First-principles data

PbCd5S3Te3 (space group Cm), neutral S vacancy (site 2 of 3), 36-atom cell
functional: HISS
theoretical largest gap near E_F: 1.919 eV
theoretical ε(lowest unoccupied) − ε(highest occupied): 1.919 eV

La2Ir3Ga (space group R-3m), Pt substituting for Ir, 1 in 12
functional: HSEsol
density of states within about 0.4 eV of the Fermi energy: 0.406 states/eV per atom

Bi2Te3-type In2Te3 (space group R-3m), Sc atom occupying an In lattice site, 1 of 14 replaced
functional: PBEsol
density of states within about 0.4 eV of the Fermi energy: 0.384 states/eV per atom

cubic P3 Rh1 (space group Im-3), neutral P antisite on the Rh site, 32-atom simulation cell
functional: PBEsol
density of states within about 0.4 eV of the Fermi energy: 0.183 states/eV per atom